## amorphous 2:3:1 indium-gallium-zinc oxide, O atom (neighbours Ga at 1.87 Å (which has 5 O), Ga at 1.92 Å (5 O), Ga at 2.06 Å (5 O), Ga at 2.14 Å (5 O)), defect-free, quenched sample 3, 1 eV broadening, energy scale calibrated to ZnO's measured peak
r²SCAN with a full core hole results
remark: not checked against measurements; a learned potential made the glass
peak cross-section of the O K-edge absorption (1st of 3 peaks): 1.29 Mb
peak cross-section of the O K-edge absorption (2nd of 3 peaks): 1.00 Mb
peak cross-section of the O K-edge absorption (3rd of 3 peaks): 0.93 Mb